* Si(100)-2×1 saturated with one NH₂ and one H per dimer (NH₂ groups aligned on one side of the row), band of the scissor of NH2 bonded to Si (4 modes per cell) at the reacting site before the step N-H* + HfCl4 → N-HfCl3* + HCl, A_cell = 1.2 nm²: DFT-PBEsol (remark: not checked against measurements) surface-normal component of the infrared intensity per cell 43 km/mol
* a-SiO₂ with 4.1 surface OH sites per nm², band of the bend of OH bonded to Si (mixed with the Si-O stretch of OH bonded to Si; motion of the slab's own bonds; one mode per cell) at the reacting site after the step O-H* + (O)2HfCl2* → (O)3HfCl* + HCl (earlier: HfCl4 binds at O-H and loses Cl as HCl, then the grafted group loses Cl as HCl to another O-H), A_cell = 1.5 nm²: r2SCAN+rVV10 (remark: not checked against measurements; one small patch, and a learned potential made the glass; the product may have lower forms; less sure, as it couples to atoms that were held) surface-normal component of the infrared intensity per cell 40 km/mol
* saturated AlN(101̄0) with one Al–NH₂ bond per topmost Al and one N–H bond per topmost N, band of the rock of NH2 bonded to Al (the higher in wavenumber of 2 such; one mode per cell) at the reacting site after the step N-H* + Hf(NMe2)4 → N-Hf(NMe2)3* + HNMe2, A_cell = 0.9 nm²: DFT-PBEsol (remark: not checked against measurements; the product may have lower forms; less sure, as it couples to atoms that were held; rough, from few k-points) IIR per cell (in-plane, x + y) 100 km/mol
* hydroxylated m-HfO₂(1̄11) with 2.3 terminal and 2.3 bridging OH groups per nm², band of the torsion of OH bonded to Hf (mixed with the bend of OH bonded to two Hf; one mode per cell) at the reacting site after the step (O)2HfCl2* + H2O → (O)2HfCl(OH)* + HCl (earlier: HfCl4 binds at O-H and loses Cl as HCl, then the grafted group loses Cl as HCl to another O-H), A_cell = 1.3 nm²: rev-vdW-DF2 (remark: not checked against measurements; the product may have lower forms) surface-normal component of the infrared intensity per cell 21 km/mol
* α-Al₂O₃(0001) (hydroxylated, bridging OH: 15.3 nm⁻²), band of the Mo-F stretch of F bonded to Mo (mixed with the bend of OH bonded to two Al; the lower in wavenumber of 2 such; one mode per cell) at the reacting site after the step O-H* + MoF6 → O-MoF5* + HF, A_cell = 1.4 nm²: r2SCAN+rVV10 (remark: not checked against measurements; the product may have lower forms; less sure, as it couples to atoms that were held) surface-normal component of the infrared intensity per cell 6.1 km/mol
* Ge(100)-2×1 saturated with one OH and one H per dimer (OH groups aligned on one side of the row), band of the Si-O stretch of O bonded to Ge and Si (mixed with the Ge-O stretch of O bonded to Ge and Si; one mode per cell) at the reacting site after the step O-H* + SiMe3(NMe2) → O-SiMe3* + HNMe2, A_cell = 1.3 nm²: r2SCAN+rVV10 (remark: not checked against measurements; this method's intensities are noisy on Si and Ge, and weak ones by twofold or more; the product may have lower forms) surface-normal component of the infrared intensity per cell 160 km/mol
* β-Si₃N₄(0001) covered with NH₂ (6.0 nm⁻²) and NH (6.0 nm⁻²), band of the antisymmetric N-H stretch of weakly hydrogen-bonded NH2 bonded to Si (one mode per cell) at the reacting site after the step N-H* + SiMe3Cl → N-SiMe2Cl* + CH4, A_cell = 1.5 nm²: rev-vdW-DF2 (remark: not checked against measurements; the product may have lower forms) surface-normal component of the infrared intensity per cell 16 km/mol
* clean Si0.25Ge0.75(001)-2×1, band of the Ge-H stretch of GeH3 bonded to Si (one mode per cell) at the reacting site after the step GeH4(g) → GeH3* + H* (at the two atoms of one dimer (bare Si and bare Si)), A_cell = 2.5 nm²: DFT-PBEsol (remark: not checked against measurements; the product may have lower forms; rough, from few k-points) IIR per cell (in-plane, x + y) 62 km/mol